Calculated properties

- Bi2ScAlO6 (space group P4/mmm, #123), external pressure of 4 GPa: DFT-PBE volumetric change -2.295 %
- MgZn7S6Se2 (space group P3m1, #156), under biaxial strain of -3% in the (0001) plane: DFT-HSE06 computed Eg 2.67 eV